{"formula": "amorphous HfO2 with 6.7 OH per nm²", "case": "reaction O-H* + HfCp(NMe2)3 → O-Hf(C5H5)(NMe2)2* + HNMe2 (HfCp(NMe2)3 = (cyclopentadienyl)tris(dimethylamido)hafnium) at a full inhibitor layer of acetic acid (bound by AcOH + OH* → C2H3O2* + H2O; 6.7 per nm²), less one molecule per cell,, 1.19 nm² cell, gas at 10 Pa", "xc": "transition-state theory on ωB97M-V//r2SCAN+rVV10", "remark": "not checked against measurements; a surface atom is drawn up, over an unknown barrier; from a constrained structure, not a true saddle; one patch of a glass that a learned potential made; other bonds change too; the inhibitors move aside, over an unknown barrier; the top may be a constrained point on the way into the layer; with estimated vibrations", "lg(k_rev/s⁻¹), T = 250 °C": -5.8}
{"formula": "clean (100) surface of TiN", "case": "reaction [C4H9S]* + AlH3(NMe3) → H* + [C4H9S]AlH2(NMe3) (AlH3(NMe3) = trihydrido(trimethylamine)aluminium) at a full inhibitor layer of butanethiol (bound by BuSH → C4H9S* + ½ H2; 5.6 per nm²), 1.78 nm² surface unit cell, gas-phase pressure of 10 Pa", "xc": "transition-state theory on r2SCAN+rVV10", "remark": "not checked against measurements; a higher saddle may lie on the way; from a constrained structure, not a true saddle; other bonds change too; the reference layer relaxed to a lower form; the top is only an upper limit; the top may be a constrained point on the way into the layer; with estimated vibrations", "lg(k_rev/s⁻¹), T = 250 °C": 5.7}
{"formula": "pristine Cu(111)", "case": "reaction RuO4 → RuO3* + O* at a full inhibitor layer of butanethiol (bound by BuSH → C4H9S* + ½ H2; 6.1 per nm²), 1.48 nm² surface unit cell, gas-phase pressure of 10 Pa", "xc": "transition-state theory on rev-vdW-DF2//r2SCAN+rVV10", "remark": "not checked against measurements; from a constrained structure, not a true saddle; includes a rearrangement of the surface; the inhibitors move aside, over an unknown barrier; the top may be a constrained point on the way into the layer; the top of the way in, as none of the reaction's own was located; with estimated vibrations", "lg(k_rev/s⁻¹), T = 250 °C": -5.6}
{"formula": "distorted cubic TaN(100), bare", "case": "reaction HfCp(NMe2)3 → Hf(C5H5)(NMe2)2* + NMe2* (HfCp(NMe2)3 = (cyclopentadienyl)tris(dimethylamido)hafnium), 1.54 nm² surface unit cell, gas-phase pressure of 10 Pa", "xc": "transition-state theory on rev-vdW-DF2//r2SCAN+rVV10", "remark": "this method missed its lab check on sticking probabilities; a structure isn't fully relaxed; its electronic state is in doubt; the ideal slab's distortion is peculiar to this cell", "lg(k_rev/s⁻¹), T = 250 °C": 2.4, "log10 of the reaction probability at 250 °C": 0.0}
{"formula": "bare W(110)", "case": "reaction Ru(acac)3 → C15H20O6Ru* + H* (by C-H scission; Ru(acac)3 = tris(acetylacetonato)ruthenium), 1.48 nm² cell, gas at 10 Pa", "xc": "transition-state theory on r2SCAN+rVV10", "remark": "this method missed its lab check on sticking probabilities; a lower path may exist; crowded by its periodic images", "lg(k_rev/s⁻¹), T = 250 °C": 2.2, "log10 of the reaction probability at 250 °C": 0.0}
{"formula": "pristine Mo(110)", "case": "reaction [C4H9S]* + Si(NCO)4 → NCO* + [C4H9S]Si(NCO)3 at a full inhibitor layer of butanethiol (bound by BuSH → C4H9S* + ½ H2; 5.9 per nm²), 1.54 nm² surface unit cell, gas-phase pressure of 10 Pa", "xc": "transition-state theory on rev-vdW-DF2//r2SCAN+rVV10", "remark": "not checked against measurements; from a constrained structure, not a true saddle; the top may be a constrained point on the way into the layer; with estimated vibrations", "lg(k_rev/s⁻¹), T = 250 °C": 1.8, "log10 of the reaction probability at 250 °C": -31.6}
{"formula": "pristine Ru(0001)", "case": "reaction C7H18NSi* + H2 → SiMe3(NEt2) + H* at a full inhibitor layer of (diethylamino)trimethylsilane (bound by SiMe3(NEt2) → SiC7H18N* + ½ H2; 1.9 per nm²), 1.57 nm² surface unit cell, gas-phase pressure of 10 Pa", "xc": "transition-state theory on rev-vdW-DF2//r2SCAN+rVV10", "remark": "r2SCAN+rVV10 missed its lab check on layers' densities and losses; the saddle covers only part of the step", "lg(k_rev/s⁻¹), T = 250 °C": 9.1, "log10 of the reaction probability at 250 °C": -2.6}
{"formula": "a-Al2O3 with an OH site density of 7.2 sites/nm²", "case": "reaction O-H* + MoCl5 → O-MoCl4* + HCl at a full inhibitor layer of FC6H4NH2 (bound by FC6H4NH2 + OH* → C6H5NF* + H2O; 3.6 per nm²), less one molecule per cell,, 1.11 nm² surface unit cell, gas-phase pressure of 10 Pa", "xc": "transition-state theory on r2SCAN+rVV10", "remark": "not checked against measurements; one patch of a glass that a learned potential made; other bonds change too; the slab has a lower form; with estimated vibrations", "lg(k_rev/s⁻¹), T = 400 °C": 11.9}